HSE06 (relaxed in HSE06) gives the O-site F dopant in low-density a-InGaZnO4 (5.53 g/cc) (O site, original bond lengths 1.87 Å (Ga) and 2.11, 2.24, 2.42 Å (In)) (remark: a learned potential made the glass; not checked against measurements; one site in one model; includes a lasting rearrangement of the glass) a ΔE for filling V_O with ½F2 (q = 0 → +1, EF = E_CBM, negative if favorable) of -4.28 eV and a ΔE for filling V_O with ½F2 (q = +2 → +1, EF = E_CBM, negative if favorable) of -4.46 eV.